Calculations on silicon(IV) oxide (Ima2) (at 8 gigapascals) with HSE06@PBE yield a computed bandgap of 7.67 eV. Experiment gives SiO2 (amorphous) at ambient pressure a band gap of 8.9 eV (approximate).
With r2SCAN+rVV10, we obtain for Rb₂Mg₂SbBi (P4mm) (uniaxial strain ε = -1% along [001]) a computed bandgap of 1.13 eV.